Calculated properties

## InGaZnO4 [P2/m], Al on Zn's site next to interstitial H, an ordered alloy
PBE0 results
binding energy of the complex (energy cost of separating the pair) for Al_Zn^{+1} + H_i^{+1} → (Al_Zn–H_i)^{+2}: -0.49 eV

## 4H-SiC, complex formed by a Ga dopant on a Si site and a B dopant on a Si site
HSE results
binding energy of the complex (energy cost of separating the pair) for B_Si^{0} + Ga_Si^{0} → (B_Si–Ga_Si)^{0}: 0.47 eV
binding energy of the complex (energy cost of separating the pair) for B_Si^{0} + Ga_Si^{-1} → (B_Si–Ga_Si)^{-1}: 0.24 eV
binding energy of the complex (energy cost of separating the pair) for B_Si^{-1} + Ga_Si^{-1} → (B_Si–Ga_Si)^{-2}: -0.45 eV

## beta-Ga2O3 [C2/m], complex formed by a Hf dopant on a Ga site and a Cl dopant on an O site
PBE0 results
binding energy of the complex (energy cost of separating the pair) for Cl_O^{+1} + Hf_Ga^{+1} → (Cl_O–Hf_Ga)^{+2}: -0.89 eV

## monoclinic HfO2 [P2_1/c], complex formed by an interstitial Li atom and a N dopant on an O site
HSE results
binding energy of the complex (energy cost of separating the pair) for Fermi level in the middle of the gap: 0.38 eV
binding energy of the complex (energy cost of separating the pair) for neutral defects: 4.22 eV

## rutile SnO2, tin–oxygen divacancy
HSE results
remark: v_O–v_Sn can rearrange into a lower defect; v_Sn(0) can rearrange into a lower defect; the host may rearrange around v_Sn(0); v_Sn can rearrange into a lower defect
binding energy of the complex (energy cost of separating the pair) for neutral defects: 4.15 eV

## alpha-quartz SiO2 [P3_221], complex formed by a Mg dopant on a Si site and a C dopant on a Si site
HSE results
remark: C_Si–Mg_Si can rearrange into a lower defect
binding energy of the complex (energy cost of separating the pair) for Fermi level in the middle of the gap: 0.89 eV

## α-Al2O3 [R-3c], C on O's site next to N on O's site
HSE results
binding energy of the complex (energy cost of separating the pair) for neutral defects: 2.22 eV

## rutile GeO2 [P42/mnm], Sb on Ge's site next to Sb on Ge's site
r²SCAN results
binding energy of the complex (energy cost of separating the pair) for Sb_Ge^{+1} + Sb_Ge^{+1} → (Sb_Ge–Sb_Ge)^{+2}: -0.41 eV

## monoclinic ZrO2 [P21/c], Cl on O's site next to Mg on Zr's site
HSE results
remark: the host may rearrange around Cl_O–Mg_Zr(+1)
binding energy of the complex (energy cost of separating the pair) for Cl_O^{+1} + Mg_Zr^{0} → (Cl_O–Mg_Zr)^{+1}: 1.33 eV

## wurtzite AlN [P63mc], B on Al's site next to Li on Al's site
HSE results
binding energy of the complex (energy cost of separating the pair) for B_Al^{0} + Li_Al^{0} → (B_Al–Li_Al)^{0}: 0.52 eV
binding energy of the complex (energy cost of separating the pair) for B_Al^{0} + Li_Al^{-1} → (B_Al–Li_Al)^{-1}: 0.45 eV
binding energy of the complex (energy cost of separating the pair) for B_Al^{0} + Li_Al^{-2} → (B_Al–Li_Al)^{-2}: 0.18 eV

## ordered Hf0.5Zr0.5O2 [Pc], complex formed by a C dopant on an O site and an Al dopant on a Hf site, ordered arrangement of the alloy atoms
r²SCAN results
binding energy of the complex (energy cost of separating the pair) for Al_Hf^{-1} + C_O^{+1} → (Al_Hf–C_O)^{0}: 1.27 eV
binding energy of the complex (energy cost of separating the pair) for Al_Hf^{-1} + C_O^{-2} → (Al_Hf–C_O)^{-3}: -0.31 eV

## bixbyite In2O3 [Ia-3], complex formed by an interstitial F atom and a Mo dopant on an In site
HSE results
remark: F_i can rearrange into a lower defect
binding energy of the complex (energy cost of separating the pair) for Fermi level at the conduction band minimum: 0.71 eV
binding energy of the complex (energy cost of separating the pair) for neutral defects: 2.33 eV

## hexagonal La2O3, complex formed by a Si dopant on a La site and a F dopant on an O site
PBE0 results
binding energy of the complex (energy cost of separating the pair) for F_O^{+1} + Si_La^{+1} → (F_O–Si_La)^{+2}: 0.24 eV
binding energy of the complex (energy cost of separating the pair) for F_O^{+1} + Si_La^{-1} → (F_O–Si_La)^{0}: 0.45 eV

## wurtzite GaN, complex formed by a Sc dopant on a Ga site and an Al dopant on a Ga site
HSE results
binding energy of the complex (energy cost of separating the pair) for Al_Ga^{0} + Sc_Ga^{0} → (Al_Ga–Sc_Ga)^{0}: 0.03 eV

## ZrSiO4 [I4_1/amd], complex formed by a N dopant on an O site and a N dopant on an O site
PBE0 results
remark: the host may rearrange around N_O–N_O(+3)
binding energy of the complex (energy cost of separating the pair) for N_O^{+1} + N_O^{+2} → (N_O–N_O)^{+3}: 3.64 eV

## diamond cubic Si [Fd-3m], Sn on Si's site next to interstitial Na
r²SCAN results
binding energy of the complex (energy cost of separating the pair) for Sn_Si^{0} + Na_i^{+1} → (Sn_Si–Na_i)^{+1}: 0.12 eV

## h-BN, complex formed by a Mg dopant on a B site and antisite B on the N sublattice
r²SCAN results
remark: B_N(+1) may not be converged
binding energy of the complex (energy cost of separating the pair) for B_N^{+1} + Mg_B^{+1} → (B_N–Mg_B)^{+2}: 6.07 eV

## zircon-type HfSiO4, complex formed by antisite Si on the Hf sublattice and a N dopant on an O site
HSE results
remark: N_O–Si_Hf(+4) may not be converged
binding energy of the complex (energy cost of separating the pair) for N_O^{+4} + Si_Hf^{0} → (N_O–Si_Hf)^{+4}: 3.58 eV

## CuAu-type In0.5Ga0.5As, complex formed by a Si dopant on a Ga site and a S dopant on an As site, ordered arrangement of the alloy atoms
HSE results
binding energy of the complex (energy cost of separating the pair) for Fermi level at the valence band maximum: -0.52 eV
binding energy of the complex (energy cost of separating the pair) for Fermi level in the middle of the gap: -0.52 eV
binding energy of the complex (energy cost of separating the pair) for Fermi level at the conduction band minimum: -0.52 eV
binding energy of the complex (energy cost of separating the pair) for neutral defects: -0.52 eV

## zinc blende GaAs, complex formed by a Si dopant on an As site and a C dopant on an As site
r²SCAN results
binding energy of the complex (energy cost of separating the pair) for C_As^{-1} + Si_As^{-1} → (C_As–Si_As)^{-2}: -0.27 eV